ωB97M-V/SMD//B3LYP-D4 predicts that the intermediate in the aqueous oxidation of the Si-Si bond of Si(SiH3)(OH)2-SiH3 (a cluster model of silicon) by HO2⁻ (4 further explicit waters, etchant at 1 mol/L, multistep oxidation; at this point: adduct) has a Si-Si Wiberg bond order (bond to the leaving group) of 0.76, an intrinsic atomic orbital charge on the central Si of 1.18 e and an intrinsic atomic orbital charge on the leaving Si of 0.23 e.
ωB97M-V/SMD//B3LYP-D4 predicts that the first intermediate in the aqueous cleavage of the Si-Si bond of SiF3-SiH(SiH3)2 (a cluster model of silicon) by HF (3 further explicit waters, etchant at 1 mol/L, associative path; at this point: adduct) has a Si-Si Wiberg bond order (bond to the leaving group) of 0.88, an intrinsic atomic orbital charge on the central Si of 1.71 e and an intrinsic atomic orbital charge on the leaving Si of -0.09 e.
ωB97M-V/SMD//B3LYP-D4 predicts that the second saddle point on the aqueous HF cleavage path of the Si-Si bond of SiH(SiH$_{3}$)$_{2}$-SiH$_{3}$ (cluster model of silicon) (4 further explicit waters, etchant at 1 mol/L, associative path; at this point: Si-Si breaks and H transfer) has a Si-Si Wiberg bond order (bond to the leaving group) of 0.08, an intrinsic atomic orbital charge on the central Si of 0.69 e and an intrinsic atomic orbital charge on the leaving Si of -0.10 e.
ωB97M-V/SMD//B3LYP-D4 gives SiF$_{3}$-SiH$_{2}$PH$_{2}$(aq) (prior to attack on the bond marked by the dash) a Si-Si Wiberg bond order (bond to the leaving group) of 0.91, an intrinsic atomic orbital charge on the central Si of 1.68 e, an intrinsic atomic orbital charge on the leaving Si of 0.33 e, a HOMO energy of -9.610 eV and a LUMO energy (may be a diffuse state) of 0.805 eV.
ωB97M-V/SMD//B3LYP-D4 gives the second transition state in the aqueous cleavage of the Si-Si bond of SiHF-Si on an edge of a ten-atom cage cut from silicon and capped with H, as on a (100) face (a cluster model of silicon) by NH2O⁻ (3 further explicit waters, etchant at 1 mol/L, associative path; at this point: Si-O forms and H transfer) a Si-Si Wiberg bond order (bond to the leaving group) of 0.80, an intrinsic atomic orbital charge on the central Si of 0.98 e, an intrinsic atomic orbital charge on the leaving Si of -0.06 e and a Si-O Wiberg bond order (forming bond) of 0.31.
ωB97M-V/SMD//B3LYP-D4 gives the second intermediate in the aqueous cleavage of the Si-Si bond of SiF3-SiH2CH3 (a cluster model of carbon-doped silicon) by F⁻ (3 further explicit waters, etchant at 1 mol/L, associative path; at this point: adduct) a Si-Si Wiberg bond order (bond to the leaving group) of 0.84, an intrinsic atomic orbital charge on the central Si of 1.66 e, an intrinsic atomic orbital charge on the leaving Si of 0.46 e and a Si-O Wiberg bond order (new bond) of 0.32.
ωB97M-V/SMD//B3LYP-D4 gives the second intermediate in the aqueous oxidation of the Si-Si bond of Si(SiH3)F2-SiH3 (a cluster model of silicon) by HO2⁻ (no further explicit waters, etchant at 1 mol/L, multistep oxidation; at this point: with the bond whole) a Si-Si Wiberg bond order (bond to the leaving group) of 0.76, an intrinsic atomic orbital charge on the central Si of 1.00 e and an intrinsic atomic orbital charge on the leaving Si of 0.64 e.
ωB97M-V/SMD//B3LYP-D4 predicts that the intermediate in the aqueous cleavage of the Si-Si bond of SiHF2-SiH3 (a cluster model of silicon) by acid hydrolysis with H3O⁺ (3 further explicit waters, etchant at 1 mol/L, associative path; at this point: adduct) has a Si-Si Wiberg bond order (bond to the leaving group) of 0.92, an intrinsic atomic orbital charge on the central Si of 1.31 e, an intrinsic atomic orbital charge on the leaving Si of 0.30 e and a Si-O Wiberg bond order (new bond) of 0.62.
ωB97M-V/SMD//B3LYP-D4 predicts that the intermediate in the aqueous oxidation of the Si-Si bond of SiF3-SiH3 (a cluster model of silicon) by H2O2 with HF (3 further explicit waters, etchant at 1 mol/L, its parts already together, multistep oxidation; at this point: adduct) has a Si-Si Wiberg bond order (bond to the leaving group) of 0.86, an intrinsic atomic orbital charge on the central Si of 1.65 e, an intrinsic atomic orbital charge on the leaving Si of 0.29 e and a Si-O Wiberg bond order (new bond) of 0.52.
ωB97M-V/SMD//B3LYP-D4 gives the first transition state in the aqueous cleavage of the Si-Si bond of Si(OH)3-Si(SiH3)2GeH3 (a cluster model of SiGe) by HF2⁻ (3 further explicit waters, etchant at 1 mol/L, associative path; at this point: Si-F forms and H transfer) a Si-Si Wiberg bond order (bond to the leaving group) of 0.85, an intrinsic atomic orbital charge on the central Si of 1.58 e, an intrinsic atomic orbital charge on the leaving Si of -0.21 e and a Si-F Wiberg bond order (forming bond) of 0.23.
ωB97M-V/SMD//B3LYP-D4 predicts that the intermediate in the aqueous cleavage of the Si-Si bond of SiHF-Si on an edge of a ten-atom cage cut from silicon and capped with H, as on a (100) face (a cluster model of silicon) by acid hydrolysis with H3O⁺ (3 further explicit waters, etchant at 1 mol/L, associative path; at this point: adduct) has a Si-Si Wiberg bond order (bond to the leaving group) of 0.78, an intrinsic atomic orbital charge on the central Si of 0.93 e, an intrinsic atomic orbital charge on the leaving Si of -0.13 e and a Si-O Wiberg bond order (new bond) of 0.62.